TiSn2SSe5 in P3m1, +1.5% uniaxial strain along [11-20] / r²SCAN+D3(BJ) / strain energy 1.738 meV per atom / stress along the uniaxial loading direction (positive for tension) 1.570 GPa
Co3MgO4 in P2/m, No. 10, ε_[010] = -1.2%, uniaxial / rigid-ion Morse (force field) (remark: doubtful) / strain energy 1.087 meV per atom / stress along the uniaxial loading direction (positive for tension) -3.048 GPa
TiSSe in P-3m1, on the lattice of MoSSe / PBE+D3(BJ) / average distance from each atom to its closest neighbor 2.429 angstrom / average nearest-neighbor distance at the 6-coordinate Ti site 2.459 angstrom
CuF2, 2D slab, strained -1.2% along both in-plane axes / HSEsol / magnetic moment per atom 0.33 μB per atom
3R-CaSi2, (0001)-plane biaxial strain: -2.4% / DFT-PBEsol / near-Fermi-level density of states (DOS, window half-width ≈ 0.2 eV) 0.236 states/eV per atom / mean magnitude of the group velocity on the Fermi surface 4.120 10⁵ m/s / strain energy 13.59 meV per atom / average in-plane stress (tensile positive) -4.375 GPa
InN4ScY2 in R3m, No. 160, under biaxial strain of -4.5% in the (0001) plane, other dimensions fixed / DFT-PBEsol / directional harmonic mean hole mass ⟨1/m_h*⟩⁻¹ 0.405 m₀ / strain energy 83.85 meV per atom / average in-plane stress (tensile positive) -24.94 GPa
brookite O2Ti / PBE+U / calculated electronic band gap 2.76 eV; vs measured: band gap = 3.13 eV (brookite)
CuPt-ordered GaInSb2 in R3m, No. 160 / PET-OMAD-S+D3(BJ) (machine-learned potential) (remark: without LO-TO splitting) / highest phonon wavenumber at q = 0 (without LO–TO splitting) 212 1/cm
Cd2Te3Zn in I-4m2, No. 119 / PBE0@PBE / calculated electronic band gap 2.08 eV
AsTaBr8 in P2/m, on the lattice of SbTaBr8 / PBE+D3(BJ) (remark: without LO-TO splitting) / highest phonon wavenumber at q = 0 (without LO–TO splitting) 246 1/cm
Mg2O6SiSn in R3, No. 146 / DFT-PBE / G_VRH 90.32 GPa / isotropic Young's modulus in the Voigt–Reuss–Hill (VRH) scheme 227.3 GPa / elastic modulus C11 332.9 GPa / elastic modulus C12 127.3 GPa / elastic modulus C13 66.83 GPa
HgCl in I4/mmm / r²SCAN+D3(BJ) / unit-cell parameter a 4.442 angstrom / lattice constant c 11.04 angstrom / ρ_calc 7.196 g/cm3 / average distance from each atom to its closest neighbor 2.458 angstrom; vs measured: a = 4.46, c = 10.91 Å (HgCl type), density = 7.18 g/cm³ (β, tetragonal)
Cd3Ga2O6 in R3m / MACE-MPA-0 (machine-learned potential) / ΔE_f -1.43 eV/atom
C5Hf2Mo3 in R-3m, No. 166, under biaxial strain of +3% in the (0001) plane, other dimensions fixed / DFT-PBEsol / near-Fermi-level density of states (DOS, window half-width ≈ 0.2 eV) 0.493 states/eV per atom / strain energy 42.11 meV per atom / average in-plane stress (tensile positive) 15.78 GPa
Cd5SSe4 in R3m / DFT-PBEsol / ρ_calc 5.489 g/cm3 / average distance from each atom to its closest neighbor 2.602 angstrom / unit-cell parameter a 4.269 angstrom / lattice constant c 52.33 angstrom / average nearest-neighbor distance at the 4-coordinate Cd site 2.616 angstrom
PbTiO4 in Cmmm, -1.2% biaxial strain in the (001) plane / DFT-PBEsol / directional harmonic mean hole mass ⟨1/m_h*⟩⁻¹ 1.714 m₀